First-principles data

Q: What does DFT (r2SCAN) give for ordered Si0.5Sn0.5 (space group P63mc)?
A: The energy per atom referenced to the P3m1 structure is -14.76 meV per atom.